First-principles data

Calculations on a perfect crystal of bcc Mo (T = 0 K, pulled ⊥ (114), fixed transverse lattice, no shear, minimal cell (no slip possible), σ > 0 in tension) with DFT (PBEsol) yield a σ_nn(ε = 31.5%) of 42.4 GPa, a σ_nn(ε = 33%) of 42.3 GPa, a σ_nn(ε = 36%) of 42.3 GPa and a σ_nn(ε = 39%) of 42.2 GPa.
Calculations on interstitial P at the Σ7 (321)[-111] symmetric tilt grain boundary in bcc W (60-site bicrystal, 5.5 Å wide at its narrowest, GBs every 13 Å, one P atom per 0.38 nm² of GB, strained along the GB normal at 0 K with lateral lattice constants fixed, ε = 0 at the pristine bicrystal length, positive = tensile) with r2SCAN meta-GGA yield a σ_nn(ε = 14.25%) of 30.1 GPa.
With RPBE, we obtain for the Σ = 5 (310) symmetric tilt boundary about [001] in fcc copper decorated with substitutional bismuth (40-site bicrystal, 3.6 Å wide at its narrowest, GBs every 12 Å, one Bi atom per 0.20 nm² of GB, strained along the GB normal at 0 K with lateral lattice constants fixed, ε = 0 at the pristine bicrystal length, positive = tensile) a σ_nn(ε = 18%) of 9.6 GPa, a σ_nn(ε = 19.5%) of 10.0 GPa and a σ_nn(ε = 20.25%) of 10.1 GPa.